Computed values

Formula  Space group  Method  Volume per atom [Å^3/atom]
orthorhombic Na2Pd3Se4  Fmmm, #69  r2SCAN+rVV10  22.3